Computed values

[PET-OMat-S (machine-learned potential)] HgBe3S3Te (R3m) (remark: without LO-TO splitting): highest-frequency Γ mode without LO–TO splitting = 583 cm-1
[r²SCAN+D3(BJ)] triclinic C22H18O2 (#2), at 1 GPa (remark: without LO-TO splitting): highest-frequency Γ mode without LO–TO splitting = 3242 cm-1
[MACE-MPA-0+D3(BJ) (machine-learned potential)] monoclinic C5H8NO3PS (#14), at 4.5 GPa (remark: doubtful: it relaxed to a cell whose proportions differ from the given one's by over 8%; without LO-TO splitting): highest-frequency Γ mode without LO–TO splitting = 3193 cm-1
[EAM (force field)] monoclinic Pt4CuAl3 (#10) (remark: doubtful: it relaxed to a cell whose proportions differ from the given one's by over 8%; without LO-TO splitting): highest-frequency Γ mode without LO–TO splitting = 317 cm-1
[SevenNet-l3i5 (machine-learned potential)] rhombohedral AgCu3Al3 (#160) (remark: without LO-TO splitting): highest-frequency Γ mode without LO–TO splitting = 331 cm-1
[PET-OMAD-S (machine-learned potential)] Mg4Ag3 (I4/mmm) (remark: without LO-TO splitting): highest-frequency Γ mode without LO–TO splitting = 263 cm-1
[PET-OMat-S (machine-learned potential)] tetragonal Pt5NiPdSi2 (#119) (remark: without LO-TO splitting): highest-frequency Γ mode without LO–TO splitting = 395 cm-1
[PET-OMat-S (machine-learned potential)] trigonal W2IrCo2Si4 (#156) (remark: without LO-TO splitting): highest-frequency Γ mode without LO–TO splitting = 365 cm-1
[PET-OMat-S (machine-learned potential)] orthorhombic Hf3Nb3Ir2 (#25) (remark: without LO-TO splitting): highest-frequency Γ mode without LO–TO splitting = 291 cm-1
[PET-OMat-S (machine-learned potential)] orthorhombic Fe4CoPt3B4 (#38) (remark: without LO-TO splitting): highest-frequency Γ mode without LO–TO splitting = 542 cm-1
[PBEsol] monoclinic Au2MnF6 (#12) (remark: without LO-TO splitting): highest-frequency Γ mode without LO–TO splitting = 671 cm-1
[SevenNet-0 (machine-learned potential)] monoclinic Mn2PdNi6 (#12) (remark: without LO-TO splitting): highest-frequency Γ mode without LO–TO splitting = 256 cm-1
[PBEsol] Mn2Co3Si (P63/mmc) (remark: without LO-TO splitting): highest-frequency Γ mode without LO–TO splitting = 488 cm-1
[SevenNet-0 (machine-learned potential)] hexagonal FeNiAs (#189) (remark: without LO-TO splitting): highest-frequency Γ mode without LO–TO splitting = 287 cm-1
[HSE06] trigonal GaB2NP2 (#156) (remark: without LO-TO splitting): highest-frequency Γ mode without LO–TO splitting = 940 cm-1
[MACE-MPA-0 (machine-learned potential)] trigonal AuAgPd6In4 (#156) (remark: without LO-TO splitting): highest-frequency Γ mode without LO–TO splitting = 170 cm-1
[SevenNet-0 (machine-learned potential)] tetragonal HfAg8 (#139) (remark: without LO-TO splitting): highest-frequency Γ mode without LO–TO splitting = 139 cm-1
[PBEsol] cubic Cs6TaNbTe8 (#215) (remark: without LO-TO splitting): highest-frequency Γ mode without LO–TO splitting = 258 cm-1
[MACE-MPA-0 (machine-learned potential)] tetragonal Zr3Ni4Sb2As2 (#121) (remark: without LO-TO splitting): highest-frequency Γ mode without LO–TO splitting = 260 cm-1
[rev-vdW-DF2] monoclinic As4Se2S3 (#15) (remark: without LO-TO splitting): highest-frequency Γ mode without LO–TO splitting = 349 cm-1
[PBEsol] CaZrWO6 (P312) (remark: without LO-TO splitting): highest-frequency Γ mode without LO–TO splitting = 774 cm-1
[PET-OMat-S (machine-learned potential)] orthorhombic Y2NiPdSi (#44) (remark: without LO-TO splitting): highest-frequency Γ mode without LO–TO splitting = 324 cm-1
[PET-OMat-S (machine-learned potential)] monoclinic CaCd5Se6 (#12) (remark: without LO-TO splitting): highest-frequency Γ mode without LO–TO splitting = 177 cm-1
[LDA] ZrCdAl2 (P4/mmm) (remark: without LO-TO splitting): highest-frequency Γ mode without LO–TO splitting = 309 cm-1
[r²SCAN] cubic Mg6TiO8 (#225) (remark: without LO-TO splitting): highest-frequency Γ mode without LO–TO splitting = 671 cm-1
[LDA] HfZrCoSi2 (I-4m2) (remark: without LO-TO splitting): highest-frequency Γ mode without LO–TO splitting = 518 cm-1
[PET-OMAD-S (machine-learned potential)] ZrSiSe (P4/nmm) (remark: without LO-TO splitting): highest-frequency Γ mode without LO–TO splitting = 318 cm-1
[HSE06] tetragonal RuPt4Zn (#123) (remark: without LO-TO splitting): highest-frequency Γ mode without LO–TO splitting = 227 cm-1
[SevenNet-l3i5 (machine-learned potential)] SrAg2Se2 (C2/c) (remark: without LO-TO splitting): highest-frequency Γ mode without LO–TO splitting = 181 cm-1
[PET-OMat-S+D3(BJ) (machine-learned potential)] Rb4NaI5 (Immm) (remark: without LO-TO splitting): highest-frequency Γ mode without LO–TO splitting = 126 cm-1
[PBEsol] monoclinic LiScTaCoCu2Al3 (#6) (remark: without LO-TO splitting): highest-frequency Γ mode without LO–TO splitting = 370 cm-1
[MACE-MPA-0 (machine-learned potential)] orthorhombic Ru2Ni (#63) (remark: without LO-TO splitting): highest-frequency Γ mode without LO–TO splitting = 201 cm-1